Calculated properties

| Formula | Symmetry | Method | Debye-averaged speed of sound [km s⁻¹] | Highest acoustic velocity v<sub>max</sub> over all propagation directions [km s⁻¹] | min. single-crystal sound speed (all directions) [km s⁻¹] | Polycrystalline acoustic impedance [MRayl] | Cahill minimum thermal conductivity κ<sub>min</sub> at room temperature [W m-1 K-1] |
|---|---|---|---|---|---|---|---|
| OsAl2 | I4/mmm | r2SCAN | 4.39 | 6.89 | 3.40 | 63.8 | 1.17 |
| ordered AlSb<sub>0.5</sub>P<sub>0.5</sub> | #122 | r2SCAN+rVV10 | 3.75 | 6.37 | 2.80 | 21.1 | 0.76 |
| cubic ZrOS | - | r2SCAN | 3.85 | 6.73 | 3.36 | 33.0 | 1.02 |
| Nd<sub>2</sub>Si<sub>2</sub>O<sub>7</sub> | #12 | r2SCAN | 3.03 | 7.98 | 1.19 | 29.9 | 0.97 |
| La<sub>2</sub>B<sub>4</sub>O<sub>9</sub> | #2 | r2SCAN | 4.28 | 7.94 | 3.19 | 34.8 | 1.37 |
| Mg<sub>2</sub>ZnO<sub>3</sub> | #164 | r2SCAN+rVV10 | 5.23 | 8.63 | 4.03 | 39.2 | 1.58 |
| Ag<sub>2</sub>B<sub>2</sub>SeS<sub>3</sub> | #5 | r2SCAN | 2.56 | 5.43 | 1.92 | 25.4 | 0.74 |
| CdZnGe<sub>2</sub>P<sub>4</sub> | #82 | r2SCAN+rVV10 | 3.55 | 6.04 | 2.60 | 25.1 | 0.80 |